First-principles data

[PBEsol] BaScGa8 [#12]: unit cell dimension a = 11.35 Å, unit-cell parameter b = 4.598 Å, length of lattice vector c = 8.187 Å, volumetric mass density = 6.124 g/cm^3, average distance from each atom to its closest neighbor = 2.653 Å, lattice angle β of the conventional cell = 110.0 °
[PBE+D3(BJ)] LuTlAsCl [#160]: formation energy from the elements = -1.16 eV/atom
[PBE+D3(BJ)] body-centered cubic Ag: C11 = 103.8 GPa, C12 = 113.9 GPa, C44 = 71.29 GPa
[HSE06@PBE] As2S3, isolated sheet: computed electronic band gap = 2.84 eV